Calculated properties

hybrid DFT (HSE06) run on ZnCd3Te2Se2 (space group Fmm2) (remark: doubtful: it includes the strain energy of another functional's geometry) finished: energy of mixing from Cd2TeSe and Zn2TeSe in the P-4m2 structure = 4.355 meV/atom